Task: estimate the HSE06+D3 result for YTeBr (space group Pmmn) (ε_biax = +1% in the (001) plane).
Answer: maximum first-shell bond length around yttrium 3.077 Å and out-of-plane strain normal to (001) -0.503 %

Task: estimate the DFT (r2SCAN) result for Y2Fe2CSi2 (space group C2/m) (at a pressure of 3 GPa).
Answer: maximum first-shell bond length around yttrium 2.548 Å and relative volume change -2.155 %

Task: estimate the DFT (r2SCAN) result for YScInN3 (space group Imm2).
Answer: maximum first-shell bond length around yttrium 2.394 Å

Q: What does hybrid DFT (HSE06) give for SrYScTe4 (space group P2/m) (+0.8% biaxial strain in the (001) plane)?
A: The maximum first-shell bond length around yttrium is 3.084 Å and the out-of-plane strain normal to (001) is -0.660 %.

Task: estimate the DFT (r2SCAN) result for YScAg4 (space group C2/m) (ε_biax = +1% in the (010) plane).
Answer: maximum first-shell bond length around yttrium 3.052 Å and out-of-plane strain normal to (010) -1.221 %

Task: estimate the DFT (r2SCAN) result for Y2Ag2Se3S (space group Cm) (at a pressure of 4 GPa).
Answer: maximum first-shell bond length around yttrium 2.852 Å and relative volume change -8.310 %

Q: What does DFT (r2SCAN) give for Y2Sc2Se3S (space group Pm) (ε_biax = -2% in the (001) plane)?
A: The maximum first-shell bond length around yttrium is 2.950 Å and the out-of-plane strain normal to (001) is 1.682 %.

Task: estimate the DFT (r2SCAN) result for YGaAl3N5 (space group Imm2).
Answer: maximum first-shell bond length around yttrium 2.205 Å

Task: estimate the DFT (r2SCAN) result for YAlO3 (space group Imma).
Answer: maximum first-shell bond length around yttrium 2.340 Å

Task: estimate the DFT (r2SCAN) result for YRhIn2 (space group Cmcm) (+0.8% biaxial strain in the (100) plane).
Answer: maximum first-shell bond length around yttrium 3.449 Å and out-of-plane strain normal to (100) -0.990 %

Q: What does DFT (PBEsol) give for YGe3 (space group Cmcm) (ε_biax = +0.8% in the (010) plane)?
A: The maximum first-shell bond length around yttrium is 3.213 Å and the out-of-plane strain normal to (010) is -0.526 %.

Task: estimate the DFT (r2SCAN) result for Y2Ir2Cu (space group Immm).
Answer: maximum first-shell bond length around yttrium 3.601 Å

Q: What does DFT (r2SCAN) give for LaYMo2N6 (space group Amm2) (-2.25% biaxial strain in the (010) plane)?
A: The maximum first-shell bond length around yttrium is 2.467 Å and the out-of-plane strain normal to (010) is 1.879 %.

Q: What does DFT (r2SCAN) give for YSeO3F (space group P21/m) (-0.75% uniaxial deformation along [100])?
A: The maximum first-shell bond length around yttrium is 2.401 Å and the average strain perpendicular to the loading direction is 0.192 %.

Task: estimate the DFT (r2SCAN) result for M'-YTaO4 (space group P2/c) (ε_biax = +1% in the (100) plane).
Answer: maximum first-shell bond length around yttrium 2.562 Å and out-of-plane strain normal to (100) -0.660 %